gas-phase dissociative ionization e⁻ + n-C3F7 → C3F6 + F⁺ + 2 e⁻, parent molecule: heptafluoropropyl radical
functional: PBE0-D3(BJ)//ωB97X-D3(BJ)
remark: not checked against measurements
thermodynamic energy threshold E_thr at 0 K: 19.98 eV